DFT results

Crystal  Case  Method  Remark  Result
the gas-phase abstraction Mo(N(CH3)2)4 + OH → Mo(CH3NCH2)(N(CH3)2)3 + H2O  -  PW6B95-D3(BJ)//ωB97X-D3(BJ)  the same calculation in ωB97M-V missed its lab check on transition metals' reaction enthalpies  molar reaction enthalpy Δ_rH at T = 298 K -198.8 kJ mol⁻¹
gas-phase reaction Al(CH3CH(CH2)CH3)2(dmap) → Al(CH3CH(CH2)CH3)(dmap) + CH3CH(CH2)CH3  dmap: 1-dimethylamino-2-propoxide  RPBE//PBE0-D3(BJ)  not checked against measurements  enthalpy change for the reaction at 298 K 268.9 kJ mol⁻¹
gas-phase oxidative addition Pt(CH3)2(cod) + H2 → PtH2(CH3)2(cod)  cod: 1,5-cyclooctadiene  ωB97M-V//ωB97X-D3(BJ)  this method missed its lab check on transition metals' reaction enthalpies; the path may end in a higher isomer of the product  molar reaction enthalpy Δ_rH at T = 298 K 60.5 kJ mol⁻¹; Gibbs free energy of the products relative to the reactants at 100 °C and 1 bar 108.4 kJ mol⁻¹; Gibbs free energy of the products relative to the reactants at 200 °C and 1 bar 121.8 kJ mol⁻¹; Gibbs free energy of the products relative to the reactants at 300 °C and 1 bar 135.5 kJ mol⁻¹; Gibbs free energy of the products relative to the reactants at 400 °C and 1 bar 149.2 kJ mol⁻¹
gas-phase reaction Ru(C6H6)(chd) → Ru(C6H6) + chd  chd: 1,3-cyclohexadiene  RPBE//PBE0-D3(BJ)  not checked against measurements  enthalpy change for the reaction at 298 K 293.6 kJ mol⁻¹
gas-phase reaction Zn(C2H5)I → ZnHI + C2H4  -  CCSD(T)//PBE0-D3(BJ)  not checked against measurements  enthalpy change for the reaction at 298 K 114.5 kJ mol⁻¹
gas-phase reaction CH3NH2 → CH2NH2 + H  -  optB88-vdW//PBE0-D3(BJ)  not checked against measurements  enthalpy change for the reaction at 298 K 374.4 kJ mol⁻¹
gas-phase reaction Al(CH3CH(CH2)CH3)I2 → AlI2 + CH3CH(CH2)CH3  -  ωB97M-V//PBE0-D3(BJ)  not checked against measurements  enthalpy change for the reaction at 298 K 326.2 kJ mol⁻¹
gas-phase ligand exchange SiH3N(CH3)2 + Zn(C2H5)2 → SiH3CH2CH3 + Zn(N(CH3)2)(C2H5)  -  PW6B95-D3(BJ)//ωB97X-D3(BJ)  not checked against measurements  molar reaction enthalpy Δ_rH at T = 298 K 11.7 kJ mol⁻¹
gas-phase reaction InBr3 + H2O → InBr2(OH) + HBr  -  r²SCAN-D4//PBE0-D3(BJ)  not checked against measurements  ΔH(298 K) of reaction 95.6 kJ mol⁻¹
gas-phase reaction Mg(vinyl)2 → MgH(vinyl) + C2H2  -  ωB97M-V//PBE0-D3(BJ)  not checked against measurements  ΔH(298 K) of reaction 159.5 kJ mol⁻¹; free energy change ΔG for the reaction at 298 K, 1 bar 123 kJ mol⁻¹; free energy change ΔG for the reaction at 500 K, 1 bar 95 kJ mol⁻¹; free energy change ΔG for the reaction at 700 K, 1 bar 66 kJ mol⁻¹
gas-phase reaction GeH3(NiPr2) → GeH2 + HNiPr2  -  PBE0-D3(BJ)  not checked against measurements  ΔH(298 K) of reaction 140.9 kJ mol⁻¹; entropy change of the reaction at 298 K and 1 bar 164 J/(mol K)
gas-phase reaction WF6 + SiCl(OSiH3)3 → WClF5 + SiF(OSiH3)3  second reactant: a molecular model of a chloride; surface modeled: silica  PBE0-D3(BJ)//ωB97X-D3(BJ)  not checked against measurements  molar reaction enthalpy Δ_rH at T = 298 K -13.0 kJ mol⁻¹
gas-phase silylation Ni(CH2CHCH2)Cp + SiH2Cl2 → Ni(SiHCl2)Cp + CH3CHCH2  -  ωB97M-V//ωB97X-D3(BJ)  not checked against measurements; a ground state's spin is unsure  molar reaction enthalpy Δ_rH at T = 298 K 39.5 kJ mol⁻¹; Gibbs free energy of the products relative to the reactants at 100 °C and 1 bar 30.7 kJ mol⁻¹; Gibbs free energy of the products relative to the reactants at 200 °C and 1 bar 28.8 kJ mol⁻¹; Gibbs free energy of the products relative to the reactants at 300 °C and 1 bar 27.0 kJ mol⁻¹; Gibbs free energy of the products relative to the reactants at 400 °C and 1 bar 25.3 kJ mol⁻¹
gas-phase reaction CH2CHCHCHCCH → CH2CHCCCCH + H2  -  PBE0-D3(BJ)  not checked against measurements  enthalpy change for the reaction at 298 K 187.4 kJ mol⁻¹; Δ_rS(298 K, 1 bar) 126 J/(mol K)
gas-phase reaction Ir(MeCp)(chd) → Ir(MeCp) + chd  chd: 1,3-cyclohexadiene  ωB97M-V//PBE0-D3(BJ)  not checked against measurements  enthalpy change for the reaction at 298 K 456.4 kJ mol⁻¹
gas-phase reaction W(NtBu)2(NMe2)2 + H2O → W(NtBu)2(NMe2)(OH) + HNMe2  -  ωB97M-V//PBE0-D3(BJ)  not checked against measurements  ΔH(298 K) of reaction -16.4 kJ mol⁻¹; free energy change ΔG for the reaction at 298 K, 1 bar -22 kJ mol⁻¹; free energy change ΔG for the reaction at 500 K, 1 bar -27 kJ mol⁻¹; free energy change ΔG for the reaction at 700 K, 1 bar -33 kJ mol⁻¹